DFT-LDA gives the (010) facet of MoPAs (Cmc2$_1$, orthorhombic) (11.6 Å film) (remark: doubtful: it includes the strain energy of another functional's geometry) a surface energy of 1.43 J m⁻². PBEsol+D3(BJ) predicts that the (100) facet of ordered Ga$_{0.2}$Al$_{0.8}$P (Imm2, orthorhombic) (7.8 Å film) (remark: doubtful: it includes the strain energy of another functional's geometry) has a surface energy of 1.23 J m⁻².